Simulation summary

With r2SCAN+rVV10, we obtain for a free-standing (101) film of 4 cation layers cut from polar orthorhombic (Pca21) HfO2 (polar axis c, with 3 H2O taken up on each face and 1 × (H⁺ taken off on the positive face and H⁺ added on the negative face) per 36 Å² cell) (remark: not checked against measurements) a mean bond length of OH bound to 3 cations (at the polarization's positive face) of 2.24 Å and a mean Bader charge of OH bound to 3 cations (at the polarization's positive face) of -0.67 e.